Calculated properties

| Crystal | Symmetry | Case | Theory | Remark | Result |
|---|---|---|---|---|---|
| SnPbMg2Li4 | R-3m | +1.5% uniaxial strain along [0001] | GGA-PBE | - | near-Fermi-level density of states (DOS, window half-width ≈ 0.2 eV) 0.235 states/eV per atom; strain energy 1.027 meV/atom; tension-positive uniaxial stress 1.255 GPa |
| PtHfSi2 | Pmn21 | +1.5% biaxial strain in the (100) plane | GGA-PBE | - | near-Fermi-level density of states (DOS, window half-width ≈ 0.2 eV) 0.292 states/eV per atom; strain energy 4.105 meV/atom; average in-plane stress (σxx + σyy)/2 (tensile > 0) 2.701 GPa |
| beta-molybdenum digermanide | I4/mmm | -1% biaxial strain in the (001) plane | revTPSS | - | near-Fermi-level density of states (DOS, window half-width ≈ 0.2 eV) 0.227 states/eV per atom; mean Fermi velocity ⟨vF⟩ 4.110 10⁵ m/s |
| MoPtS2Te2 | P3m1 | - | r²SCAN+rVV10 | - | near-Fermi-level density of states (DOS, window half-width ≈ 0.2 eV) 0.491 states/eV per atom |
| In2W2BC | Amm2 | - | GGA-PBEsol | - | near-Fermi-level density of states (DOS, window half-width ≈ 0.2 eV) 0.468 states/eV per atom |
| Ge2SiC | P-6m2 | - | r²SCAN+rVV10 | doubtful | near-Fermi-level density of states (DOS, window half-width ≈ 0.2 eV) 0.151 states/eV per atom |
| Nb2Mo5 | Fmmm | +2% uniaxial strain along [100], other dimensions held | GGA-PBE | - | near-Fermi-level density of states (DOS, window half-width ≈ 0.2 eV) 0.539 states/eV per atom |
| Ti2MoGeSi5 | Cm | - | LDA | - | near-Fermi-level density of states (DOS, window half-width ≈ 0.2 eV) 0.420 states/eV per atom |